Calculated properties

Pt3Ni7 (110) [No. 25] (8.4 Å film) was studied in r²SCAN, where its net magnetic moment μ equals 0.73 μB per atom.
Within vdW-DF2, Co4Ni3 (100) [No. 71] (6.1 Å film) is found to have a net magnetic moment μ of 1.26 μB per atom.